Computed values

Formula & Space group & Case & Method & Mean transverse strain [%] \\
\hline
hexagonal SrCuSb & P6$_{3}$/mmc, #194 & -2% uniaxial strain along [0001] & r2SCAN & 0.334 \\
β-Si3N4 & P63/m & -1.5% uniaxial strain along [0001] & PBEsol & 0.288 \\